Q: What does transition-state theory on rev-vdW-DF2//r²SCAN+rVV10 give for the reaction C5H14NSi* → CH2* + C4H12NSi* at a full inhibitor layer of (dimethylamino)trimethylsilane (bound by SiMe3(NMe2) → SiC5H14N* + ½ H2; 2.2 per nm²) on clean (10-10) facet of Ru (surface cell area 0.92 nm²) (remark: r2SCAN+rVV10 missed its lab check on layers' densities and losses; its electronic state is in doubt; r2SCAN+rVV10's magnetism here may be an artefact; with estimated vibrations)?
A: The Arrhenius activation energy of the forward reaction (250 °C) is 0.23 eV, the log10 of the rate constant of the forward reaction in s⁻¹ (250 °C) is 10.3 and the log10 of the forward rate per site in s⁻¹, ignoring the reverse reaction (250 °C) is 10.3.

Q: What does transition-state theory on rev-vdW-DF2//r²SCAN+rVV10 give for the reaction C4H9S* → C4H8 + S* + H* at a full inhibitor layer of butanethiol (bound by BuSH → C4H9S* + H*; 0.8 per nm²) on bare a-HfO2 (surface cell area 1.19 nm²) (remark: r2SCAN+rVV10 missed its lab check on layers' densities and losses; one patch of a glass that a learned potential made)?
A: The Arrhenius activation energy of the forward reaction (250 °C) is 2.18 eV, the log10 of the rate constant of the forward reaction in s⁻¹ (250 °C) is -7.6, the log10 of the reverse rate constant in s⁻¹ (250 °C) is -2.0, the Arrhenius activation energy of desorption of the gaseous product (250 °C) is 0.39 eV and the log10 of the rate constant of desorption of the gaseous product in s⁻¹ (250 °C) is 12.6.

Task: estimate the transition-state theory on r²SCAN+rVV10 result for the reaction C6H18NSi2* → CH3* + C5H15NSi2* at a full inhibitor layer of hexamethyldisilazane (bound by SiMe3(NHSiMe3) → Si2C6H18N* + ½ H2; 1.7 per nm²) on pristine (100) surface of TiN (surface cell area 1.78 nm²) (remark: this method missed its lab check on layers' densities and losses; an unconfirmed saddle; the saddle may be that of another motion; with estimated vibrations).
Answer: Arrhenius activation energy of the forward reaction (250 °C) 1.60 eV, log10 of the prefactor of the forward reaction in s⁻¹ (250 °C) 13.5, log10 of the rate constant of the forward reaction in s⁻¹ (250 °C) -1.9 and log10 of the forward rate per site in s⁻¹, ignoring the reverse reaction (250 °C) -1.9